{"formula": "(10-11)-oriented ilmenite lithium metaniobate surface", "case": "8.7 Å thick", "xc": "HSE06@PBE", "calculated band gap E_g [eV]": 5.53, "experiment": "bulk LiNbO3 (R3c): optical gap = 3.78 eV (single crystal, indirect, non-reduced crystal, optical absorption)"}
{"formula": "CsGaS2-mC16", "sg": "C2/c", "case": "(001) surface, 11.0 Å film", "xc": "GGA-PBE", "calculated band gap E_g [eV]": 2.65}
{"formula": "MoRu2Ir2Al4", "sg": "P3m1, trigonal", "case": "neutral aluminum-site vacancy (next to 6 Al and 4 Ir), 36-site supercell", "xc": "MS2", "remark": "doubtful: a label or description may not fit the structure that was computed", "D(E) averaged from about 0.4 eV below to about 0.4 eV above E_F [states/eV per atom]": 0.652}
{"formula": "(100)-oriented YSc3In2N6 surface", "sg": "C2/m, monoclinic", "case": "9.8 Å thick", "xc": "PET-OMat-S (machine-learned potential)", "surface energy [J/m2]": 1.92}